DFT results

According to DD-r2SCAN, Mn replacing Ga in GaN (net spin 4 μB at charge 0 and 5 μB at charge -1) has a transition level above valence band (0/-1) of 1.76 eV and a transition level below conduction band (0/-1) of 1.93 eV. As measured, GaN (P63mc) has a defect level above the valence band of 1.8 eV (for Mn, acceptor ionization energy) and a defect level below the conduction band of 1.9 eV (film, for Mn, acceptor, optical threshold, approximate, optical absorption).
According to r2SCAN meta-GGA, a Cu–H defect pair (Cu_Ga–H_i) in GaAs (in its lowest form at each charge) has a transition level above valence band (0/-1) of 0.11 eV, a pressure coefficient of the transition level's height above the valence band (0/-1) of -3 meV/GPa and a pressure coefficient of the transition level's depth below the conduction band (0/-1) of 113 meV/GPa.